DFT results

compound	case	functional	remark	average initial-state N 1s core-level shift (CLS, binding-energy scale) from pristine bulk for 3 atoms in the shell 2.2 Å from the defect center, lower in value of the shell's 2 environments [eV]	mean N 1s BE shift vs. defect-free bulk in the initial-state approximation (3 atoms 2.2 Å from the defect centre, higher-valued of 2 groups at this distance) [eV]
gallium(III) nitride	iridium interstitial defect, defect charge of +3	r²SCAN	such values missed their lab check	1.96	2.10